Compound	System	Functional	Remark	Initial-state average ICOHP of the back bonds to Au left unbroken, for surface Au that gains 2 added I neighbors [eV]	avg. ICOHP (Au–Au back bonds, intact), after modification, surface Au bound to 2 added I [eV]
clean Au(100) surface after uptake of 11.9 I atoms/nm²	in-plane supercell area: 1.34 nm2	r²SCAN+rVV10	a lower structure may exist; a rebuilt layer, which a real surface needn't reach; from a provisional projection	-0.69	-0.68